Calculated properties

Within r2SCAN meta-GGA, MgZrZn2 [P4/mmm] is found to have a mean Bader basin volume (Mg) of 6.4 Å³, a mean Bader basin volume (Zr) of 17.1 Å³ and a mean Bader basin volume (Zn) of 23.9 Å³. TlGeF3 [P21/m] was studied in r2SCAN+rVV10, where its mean Bader basin volume (Tl) equals 28.3 Å³, its mean Bader basin volume (Ge) equals 18.3 Å³ and its mean Bader basin volume (F) equals 15.4 Å³. Within r2SCAN meta-GGA, Rb2Fr3IO6 [C2/m] is found to have a mean Bader basin volume (Fr) of 36.7 Å³, a mean Bader basin volume (Rb) of 25.7 Å³, a mean Bader basin volume (I) of 9.0 Å³ and a mean Bader basin volume (O) of 16.0 Å³. Within r2SCAN meta-GGA, Y4Sc2Zn3C3 [C2/c] is found to have a mean Bader basin volume (Y) of 16.8 Å³, a mean Bader basin volume (Sc) of 11.0 Å³, a mean Bader basin volume (Zn) of 28.3 Å³ and a mean Bader basin volume (C) of 19.3 Å³. Within r2SCAN meta-GGA, Mg4Ni2In3 [C2/m] is found to have a mean Bader basin volume (Mg) of 7.2 Å³, a mean Bader basin volume (Ni) of 24.9 Å³ and a mean Bader basin volume (In) of 31.0 Å³. Mo2WNb [F-43m] was studied in r2SCAN meta-GGA, where its mean Bader basin volume (Nb) equals 14.0 Å³, its mean Bader basin volume (W) equals 18.4 Å³ and its mean Bader basin volume (Mo) equals 16.2 Å³. Within r2SCAN meta-GGA, Mn3Pr2Sb4S12 [P-1] is found to have a mean Bader basin volume (Pr) of 19.2 Å³, a mean Bader basin volume (Mn) of 11.9 Å³, a mean Bader basin volume (Sb) of 22.1 Å³ and a mean Bader basin volume (S) of 26.0 Å³. Within r2SCAN meta-GGA, PtRh3La2Si4 [P-4m2] is found to have a mean Bader basin volume (La) of 19.8 Å³, a mean Bader basin volume (Rh) of 20.0 Å³, a mean Bader basin volume (Pt) of 22.2 Å³ and a mean Bader basin volume (Si) of 13.8 Å³. SnPdCa [P-62m] was studied in r2SCAN meta-GGA, where its mean Bader basin volume (Ca) equals 13.8 Å³, its mean Bader basin volume (Pd) equals 26.3 Å³ and its mean Bader basin volume (Sn) equals 26.9 Å³. NpPbKCl6 [P-31c] was studied in r2SCAN+U, where its mean Bader basin volume (K) equals 22.8 Å³, its mean Bader basin volume (Pb) equals 24.6 Å³, its mean Bader basin volume (Np) equals 21.3 Å³ and its mean Bader basin volume (Cl) equals 37.6 Å³. C14H12N4O3 [P-1] was studied in r2SCAN+rVV10, where its mean Bader basin volume (C) equals 9.0 Å³, its mean Bader basin volume (H) equals 6.0 Å³, its mean Bader basin volume (O) equals 17.0 Å³ and its mean Bader basin volume (N) equals 12.4 Å³. Within r2SCAN+rVV10, BiSc3Sb2 [C2/c] is found to have a mean Bader basin volume (Sc) of 12.4 Å³, a mean Bader basin volume (Bi) of 39.5 Å³ and a mean Bader basin volume (Sb) of 38.8 Å³. Within r2SCAN+rVV10, PaHTeSe [R3m] is found to have a mean Bader basin volume (Pa) of 19.2 Å³, a mean Bader basin volume (H) of 6.2 Å³, a mean Bader basin volume (Te) of 37.0 Å³ and a mean Bader basin volume (Se) of 31.6 Å³. Within r2SCAN meta-GGA, double perovskite BiLuSr2O6 is found to have a mean Bader basin volume (Sr) of 16.7 Å³, a mean Bader basin volume (Lu) of 11.6 Å³, a mean Bader basin volume (Bi) of 12.2 Å³ and a mean Bader basin volume (O) of 14.7 Å³. Within r2SCAN meta-GGA, Al5CuPdBa [Imm2] is found to have a mean Bader basin volume (Ba) of 25.5 Å³, a mean Bader basin volume (Pd) of 33.6 Å³, a mean Bader basin volume (Cu) of 26.5 Å³ and a mean Bader basin volume (Al) of 13.7 Å³. Within r2SCAN+rVV10, C14H20CoN18S2 [P-1] is found to have a mean Bader basin volume (Co) of 9.2 Å³, a mean Bader basin volume (C) of 8.6 Å³, a mean Bader basin volume (N) of 12.8 Å³, a mean Bader basin volume (H) of 6.1 Å³ and a mean Bader basin volume (S) of 33.2 Å³.